La₃AlO (Pm3̄m) / r²SCAN+rVV10 / La-site V_zz: -11.6 ×10²¹ V/m² / quadrupole asymmetry parameter for lanthanum: 0.00 / magnitude of e²qQ/h at the La site: 58.0 MHz / highest-frequency La NQR line: 12.4 MHz / Al-site V_zz: 0.00 ×10²¹ V/m² / O-site V_zz: 0.00 ×10²¹ V/m²